melt-quenched amorphous InGaZnO$_{4}$ (quench rate 270 K/ps), In atom (neighbours O at 2.10, 2.16, 2.22, 2.23, 2.24 and 2.27 Å; nearest metal Zn at 3.10 Å; 5.0 Å from the defect) at an O vacancy (charge +1; the missing O was bonded to 2 In, 1 Ga and 1 Zn; nearest metals Ga at 1.9 Å, Zn at 2.0 Å, In at 2.2 Å, In at 2.3 Å and Ga at 3.7 Å) by HSE06 on r²SCAN geometries (remark: not checked against measurements; a learned potential made the glass; it may ionize in a larger cell; this method's Ga and In couplings were 30 to 70% too small in two measured radicals; the isotropic part lacks core polarization; this form is never the stable one in HSE06) → isotropic ¹¹⁵In hyperfine coupling 248 MHz, principal ¹¹⁵In hyperfine value (smallest in size) 244 MHz, principal ¹¹⁵In hyperfine value (middle in size) 245 MHz, principal ¹¹⁵In hyperfine value (largest in size) 255 MHz